First-principles data

formula  symmetry  case  method  energy of substitution [eV]
wolframite-type TaGaO₄  P2/c  substitutional palladium impurity at the tantalum site (PdTa), 1 in 4  r2SCAN  10.9
Bi₂SrO₆  P3̄1m  substitutional hafnium impurity at the bismuth site (HfBi), 1 in 6  SevenNet-0+D3(BJ) (machine-learned potential)  -6.8